Calculated properties

Formula & Space group & Case & Theory & Result \\
\hline
Cs$_3$ClBr$_2$ & P$\bar{3}$m1, #164 & (10$\bar{1}$0)-oriented surface, d$_{slab}$ = 13.0 Å & HSE06 hybrid DFT & mean distance to the nearest neighbour 3.428 Å; distance between the film's outermost nuclei 11.61 Å; shortest distance between two atoms 3.248 Å \\
Ti$_2$SnPtSe$_8$ & C2/m, #12 & sheet, 2L & HSE06+D3 & mean distance to the nearest neighbour 2.528 Å; height between the outermost atoms 9.440 Å; mean spacing of the layers 6.237 Å \\
W$_3$Mo$_2$S$_6$Se$_4$ & Cm, #8 & sheet, 2L & r2SCAN+D3(BJ) & mean distance to the nearest neighbour 2.432 Å; height between the outermost atoms 9.945 Å; mean spacing of the layers 6.370 Å \\
Ta4N5 & I4/m & (100) surface, 13.6 Å film & r2SCAN meta-GGA & mean distance to the nearest neighbour 2.059 Å; distance between the film's outermost nuclei 13.14 Å; shortest distance between two atoms 1.933 Å \\
Zr5TaZn4 & P4/mmm & (110) surface, 9.4 Å film & r2SCAN meta-GGA & mean distance to the nearest neighbour 2.824 Å; distance between the film's outermost nuclei 7.393 Å; shortest distance between two atoms 2.766 Å \\
Pt$_3$Si & Pnma, #62 & (001)-oriented surface, d$_{slab}$ = 13.8 Å & r2SCAN meta-GGA & mean distance to the nearest neighbour 2.354 Å; distance between the film's outermost nuclei 12.77 Å; shortest distance between two atoms 2.274 Å \\
AuAgIn & I4mm, #107 & (110)-oriented surface, d$_{slab}$ = 9.0 Å & DFT (PBEsol) & mean distance to the nearest neighbour 2.818 Å; distance between the film's outermost nuclei 7.331 Å; shortest distance between two atoms 2.800 Å \\
Mg$_2$Cd$_3$STe$_4$ & R3m, #160 & (11$\bar{2}$0)-oriented surface, d$_{slab}$ = 8.9 Å & HSE06 hybrid DFT & mean distance to the nearest neighbour 2.674 Å; distance between the film's outermost nuclei 7.522 Å; shortest distance between two atoms 2.406 Å \\
Al2Cu & - & (010) film, about 8 Å thick ({110} on the underlying cubic axes), with Ni for the outermost Cu & DFT (PBEsol) & mean distance to the nearest neighbour 2.376 Å; height between the outermost atoms 7.287 Å; distance from a replaced site to the nearest atom of the rest of the film 2.310 Å \\
TaNb$_2$Mo$_3$ & P4/mmm, #123 & (110)-oriented surface, d$_{slab}$ = 4.5 Å & r2SCAN meta-GGA & mean distance to the nearest neighbour 2.637 Å; distance between the film's outermost nuclei 2.122 Å; shortest distance between two atoms 2.636 Å \\
KSmS$_2$ & R$\bar{3}$m, #166 & (11$\bar{2}$0)-oriented surface, d$_{slab}$ = 6.2 Å & DFT (PBEsol) & mean distance to the nearest neighbour 2.796 Å; distance between the film's outermost nuclei 4.266 Å; shortest distance between two atoms 2.654 Å \\
Co$_4$Ni & C2/m, #12 & (100)-oriented surface, d$_{slab}$ = 7.1 Å & DFT (PBEsol) & mean distance to the nearest neighbour 2.376 Å; distance between the film's outermost nuclei 6.151 Å; shortest distance between two atoms 2.347 Å \\
HfZrO4 & I41/amd & (110) surface, 7.1 Å film & HSE06 hybrid DFT & mean distance to the nearest neighbour 2.021 Å; distance between the film's outermost nuclei 5.553 Å; shortest distance between two atoms 1.992 Å \\
CoPdSi & P4/nmm, #129 & (100)-oriented surface, d$_{slab}$ = 10.5 Å & r2SCAN meta-GGA & mean distance to the nearest neighbour 2.294 Å; distance between the film's outermost nuclei 9.049 Å; shortest distance between two atoms 2.215 Å \\
HfTaNiSi$_2$ & C2/m, #12 & (010)-oriented surface, d$_{slab}$ = 5.7 Å & r2SCAN meta-GGA & mean distance to the nearest neighbour 2.411 Å; distance between the film's outermost nuclei 4.296 Å; shortest distance between two atoms 2.157 Å \\
CaMgYZn & F-43m & (110) surface, 5.2 Å film & r2SCAN meta-GGA & mean distance to the nearest neighbour 2.946 Å; distance between the film's outermost nuclei 3.524 Å; shortest distance between two atoms 2.848 Å \\
FeIr$_2$Pd & R3m, #160 & (11$\bar{2}$0)-oriented surface, d$_{slab}$ = 6.7 Å & DFT (PBEsol) & mean distance to the nearest neighbour 2.532 Å; distance between the film's outermost nuclei 5.511 Å; shortest distance between two atoms 2.436 Å \\
Fe$_2$Zr$_3$Si$_4$ & - & (010) film, roughly 8 angstroms thick, using the ordered phase's crystallographic axes, outermost iron atoms replaced by cobalt & DFT (PBEsol) & mean distance to the nearest neighbour 2.394 Å; height between the outermost atoms 6.043 Å; distance from a replaced site to the nearest atom of the rest of the film 2.170 Å \\
Ca$_2$Mg$_3$Ir & P6$_3$/mmc, #194 & (10$\bar{1}$0)-oriented surface, d$_{slab}$ = 15.3 Å & r2SCAN meta-GGA & mean distance to the nearest neighbour 2.942 Å; distance between the film's outermost nuclei 13.48 Å; shortest distance between two atoms 2.760 Å \\
Cr$_2$Rh$_3$Zn & P4/mmm, #123 & (101)-oriented surface, d$_{slab}$ = 8.5 Å & DFT (PBEsol) & mean distance to the nearest neighbour 2.509 Å; distance between the film's outermost nuclei 7.386 Å; shortest distance between two atoms 2.377 Å \\
Hf$_2$IrPd & C2/m, #12 & (001)-oriented surface, d$_{slab}$ = 19.9 Å & r2SCAN meta-GGA & mean distance to the nearest neighbour 2.707 Å; distance between the film's outermost nuclei 19.45 Å; shortest distance between two atoms 2.622 Å \\
Cr$_3$Si$_4$ & I4/mmm, #139 & (110)-oriented surface, d$_{slab}$ = 4.3 Å & r2SCAN meta-GGA & mean distance to the nearest neighbour 2.354 Å; distance between the film's outermost nuclei 2.401 Å; shortest distance between two atoms 2.136 Å \\
ZrCoGa$_2$ & Cmcm, #63 & (001)-oriented surface, d$_{slab}$ = 9.5 Å & r2SCAN meta-GGA & mean distance to the nearest neighbour 2.481 Å; distance between the film's outermost nuclei 8.781 Å; shortest distance between two atoms 2.400 Å \\
magnesium orthogermanate (Mg$_2$GeO$_4$) & Pbam, #55 & (010)-oriented surface, d$_{slab}$ = 4.5 Å & HSE06 hybrid DFT & mean distance to the nearest neighbour 1.881 Å; distance between the film's outermost nuclei 3.173 Å; shortest distance between two atoms 1.850 Å \\